Sn3SiGe2O12 (P2) / DFT-PBE / calculated energy band gap 2.28 eV
SnGe (P63mc) / DFT-PBE / calculated energy band gap 0.00 eV
SnGeSiN4 (Cc), Ga substituting for Sn, 1 in 4 / TPSS / total magnetic moment per cell 0.998 Bohr magnetons / largest local magnetic moment (spin contribution) 0.127 Bohr magnetons
CuAu-type PtNi / MEAM (force field) / V/N 13.0 Å3/atom
Zr3RhCu2 intermetallic (Cmmm) / DFT-PBEsol / V/N 16.9 Å3/atom
BaSrTi2O6 (R3m) / DFT-PBEsol / ε∞ (isotropic average) 6.174 / directionally averaged long-wavelength refractive index 2.485 / ne − no -0.051 [experiment: Ba0.5Sr0.5TiO3 (alloy, Pm-3m): electronic permittivity 5.72 (298 K, square of refractive index, film deposited at 40% OMR, refractive index squared), refractive index 2.37 (film, at 600 nm, 298 K)]
rocksalt hafnium nitride / PBE+rVV10L / calculated energy band gap 0.00 eV [experiment: band gap 0 eV (a metal, no gap)]
M'-YTaO4 (P2/c), (010) surface, 11.1 Å film / DFT-PBE / mean NN distance 1.967 Å / geometric slab thickness excluding atomic radii 10.12 Å / minimum interatomic distance 1.849 Å
scandium indium nitride ScInN2 (P4/mmm), (110) surface plane, 11.5 Å thick layer / PET-OMat-S (machine-learned potential) / surface energy 0.87 J/m²
scandium gallium nitride ScGaN2 (R-3m), (10-10) surface plane, 5.4 Å thick layer / DFT-PBE (remark: doubtful: the cells may differ in a second way, such as a distortion that only some of them made, so their differences needn't come from the stated change) / valence band maximum below the vacuum level 3.56 eV
cadmium chloride, neutral point defect V_Cd in a sheet, 36-atom simulation cell, Cd-rich chemical potentials / WC / ΔEf 5.84 eV
beryllium cadmium oxide BeCdO2 (Pmn21) / MACE-MPA-0 (machine-learned potential) / V/N 10.7 Å3/atom
LaTiAl4 (P6/mmm), (11-20) surface, 8.9 Å film / DFT-PBE / electronic DOS in a window of about ±0.2 eV centered on the Fermi energy 0.632 states/eV per atom
MoTi3Si2C6(100) surface (C2), 9.7 Å thick layer / r2SCAN+D3(BJ)-ATM / vacuum work function 3.90 eV
copper indium aluminum oxide Cu2InAlO4 (R-3m), point defect Cd_In, 1 of 4 replaced / DFT-PBEsol / a 3.064 Å / length of lattice vector c 34.71 Å / average bond length at the dopant site (6 nearest neighbors) 2.212 Å / relative change in volume per atom -0.025 %
gallium aluminum indium oxide Ga2AlInO6 (Cm) / DFT-PBEsol / GaAlO3–GaInO3 mixing energy (Cm endmembers as reference) -17.14 meV atom⁻¹